{"formula": "NH3 adsorbed on α-quartz SiO2(0001) with 9.7 geminal silanols per nm²", "case": "coverage 0.70 per nm², intact", "xc": "r2SCAN+rVV10", "minimum H-bond length, surface O-H···N (H···acceptor distance) [Å]": 1.58, "largest change in N-H bond length on adsorption [Å]": 0.005}
{"formula": "W(CO)6 adsorbed on β-Si3N4(0001) with 6.0 F and 6.0 NH per nm²", "case": "coverage 0.67 per nm², intact", "xc": "r2SCAN+rVV10", "minimum H-bond length, surface N-H···O (H···acceptor distance) [Å]": 2.29}
{"formula": "WCl6 adsorbed on amorphous Al2O3 with 7.2 OH per nm²", "case": "coverage 0.90 per nm², intact", "xc": "r2SCAN+rVV10", "remark": "one small patch, and a learned potential made the glass; the surface is metastable, as it has a lower form; a bond of the surface opens", "minimum H-bond length, surface O-H···Cl (H···acceptor distance) [Å]": 2.50, "largest change in W-Cl bond length on adsorption [Å]": 0.033}